Computed values

| formula | functional | remark | work of separation [J/m²] |
|---|---|---|---|
| orthorhombic ScGe(001) deposited on trigonal Pr$_2$O$_2$Se(0001) | r2SCAN+rVV10 | this method failed a lab check: work of separation | 1.38 |